Calculated properties

Calculations on YFe2GeSi [I4mm] with GGA-PBEsol yield an atomic volume of 15.0 Å^3/atom.
Calculations on Re5Ga [Cmmm, #65] ((100) plane strained biaxially by +1.5%) with GGA-PBEsol yield a minimum optical phonon frequency ω_min at the Γ point (imaginary modes negative) of 64.86 1/cm.
Calculations on SrMg6Y [P4/mmm, #123] (in the CaMg6Y lattice) with r²SCAN yield a bulk resistivity at room temperature of 18.9 μΩ·cm.
Calculations on VTiCN [R3m, #160] (pressurized to 7.5 GPa) with HSE yield an atomic volume of 8.9 Å^3/atom.